[PBE+D3(BJ)] SbVC₂ in R3m, free-standing 2D crystal, layer number N = 1 (remark: doubtful): ionization energy = 5.87 eV
[PBEsol] SiC₂O₆ in C222 (remark: doubtful): effective mass of electrons = 0.62 m0